Simulation summary

Calculations on RuF4(H2O)2⁻ (aq) (geometry: octahedral, multiplicity: 2) with ωB97M-V/SMD//B3LYP-D4 with no outer waters yield a Wiberg index for the ruthenium–fluorine bond of 0.43 and a Ru–OH2 Wiberg bond index of 0.30.